- diamond cubic Si (Fd-3m), vacancy of Si next to interstitial H, charge 0, spin 1/2, about Cs symmetry, nucleus: Si with 4 Si at 2.36 Å, 3.8 Å from the atom with the most spin: r2SCAN on HSE06 geometries (remark: the isotropic part lacks core polarization) isotropic ²⁹Si hyperfine coupling a -29.9 MHz, axial ²⁹Si hyperfine coupling b (A∥ = a + 2b) -4.83 MHz